Computed values

## Al3N4Y [Cm], Bi_Y defect, ordered phase of the alloy
r2SCAN results
distance from the Bi atom to its nearest neighbour, N (charge +2): 2.06 Å
displacement of the Bi atom from the lattice site (charge +2): 0.04 Å
distance from the Bi atom to its nearest neighbour, N (charge +1): 2.13 Å
displacement of the Bi atom from the lattice site (charge +1): 0.06 Å
distance from the Bi atom to its nearest neighbour, N (charge 0): 2.19 Å
displacement of the Bi atom from the lattice site (charge 0): 0.08 Å